Crystal	Space group	System	Method	Remark	ΔE relative to the P31m configuration [meV/atom]
Cu3AlGa2Te6	Cm	Cm order with 53% unlike pairs	hybrid DFT (HSE06)	doubtful: it includes the strain energy of another functional's geometry	-55.58